ordered CdSe0.75Te0.25 in P3m1, -1.5% uniaxial strain along [0001] by PET-OMat-S+D3(BJ) (machine-learned potential) -> volume per atom 30 Å3/atom
Si2CGe in P-4m2, -3% uniaxial strain along [100], other dimensions held by DFT (PBE) -> mean NN distance 2.050 angstrom, minimum distance from Si to its nearest neighbors 1.957 angstrom, maximum first-shell bond length around silicon 1.980 angstrom
TiO2 in Pbcn, on the lattice of GeO2 by DFT (PBEsol) -> average electron effective mass 1.25 m₀ [expt.: unstrained TiO2 (anatase, I41/amd): electron mass 1 m_e (smallest effective mass, slightly oxygen-deficient)]
GaB2N2P in P3m1, at 5 GPa by PW91 -> hole eff. mass (directional harmonic avg.) 0.373 m₀
MnInF4 in P-43m by MACE-MPA-0 (machine-learned potential) (remark: not the ground state) -> lowest zone-center optical phonon frequency (negative if imaginary) -41.77 cm-1
ordered Ge0.25Si0.75O2 in P-4, +0.8% biaxial strain in the (001) plane by DFT (PBEsol) -> volume per atom 15 Å3/atom
N-phase NbNaO3 by PET-OMAD-S (machine-learned potential) -> elastic stiffness constant C44 41.27 GPa, Poisson's ratio νH in the Hill approximation 0.295, isotropic aggregate VP 6.313 km/s, transverse sound velocity vt of the polycrystalline aggregate 3.406 km/s, elastic Debye temperature θD 494.7 K
TiHfSn2O6 in P4/mmm by RPBE -> formation enthalpy -2.1 eV per atom
Zn2HgCdS4 in P3m1, at 4 GPa by DFT (PBE) -> volume change -5.874 %
TiCr3Si4 in R3 by MACE-MPA-0 (machine-learned potential) -> incompressibility 181 GPa
MgSr2TeO6 in P4/mmm, P4/mmm order with 33% unlike pairs by r2SCAN+D4+SOC -> volume per atom 13 Å3/atom
Zn2Hg2Se3Te in Pm, -1.2% uniaxial strain along [100] by PET-OMAD-S (machine-learned potential) -> strain energy per atom 0.968 meV/atom, applied uniaxial stress (σ > 0 for tension) -0.941 GPa